DFT results

formula & symmetry & case & theory & remark & result \\
\hline
AuGaSe2 & I-42m & (101) surface, 5.1 Å film & r²SCAN & - & ionization potential 6.00 eV \\
(311)-oriented Cu3Au-type MnPt$_3$ surface & - & film thickness 4.7 Å & r²SCAN & doubtful: it includes the strain energy of another functional's geometry & surface energy 2.14 J/m² \\
Sc$_3$Cu$_7$Zn$_2$ & R$\bar{3}$m & Ag substituting for Cu (AgCu) (7-fold site), 14.3% Ag doping & r²SCAN & - & density of states within about 0.4 eV of the Fermi level 0.632 states/eV per atom \\
Ba$_2$IrCu & R3m & - & r²SCAN & - & density of states within about 0.4 eV of the Fermi level 0.647 states/eV per atom \\
KEuSiS$_4$ & P2$_1$/m & Sb substituting for Si (SbSi), on 1 of 4 sublattice sites & GGA-PBEsol & - & lattice constant a 6.560 Å; lattice constant b 6.465 Å; lattice constant c 8.665 Å; mean distance from the doped site to its 4 nearest neighbours 2.331 Å; change in volume per atom 4.002 % \\
Mn2SnPb3 & Fmm2 & - & GGA-PBEsol & - & volume 21.3 Å³ per atom \\
Ti$_5$NbC$_3$N$_3$ & P3m1 & O substituting for N (ON) (site 3 of 3), on 1 of 12 sublattice sites & HSE & doubtful: it includes the strain energy of another functional's geometry & substitution energy -1.86 eV \\
PuRh$_3$ & Pm$\bar{3}$m & Sn substituting for Rh (SnRh), on 1 of 24 sublattice sites & DFT-LDA & - & density of states within about 0.4 eV of the Fermi level 2.099 states/eV per atom; spin polarisation near the Fermi level 68.48 %; net spin moment of the cell 26.11 μB; largest spin moment on one atom 3.827 μB \\